Crystal	Space group	Case	Functional	Average DOS within approximately ±0.2 eV of the Fermi level [states/eV per atom]	Elastic strain energy [meV/atom]	Axial stress under uniaxial loading (tensile positive) [GPa]
ordered Sn0.6Ge0.4	Imm2	-0.5% uniaxial strain along [001]	GGA-PBEsol	0.089	0.142	-0.246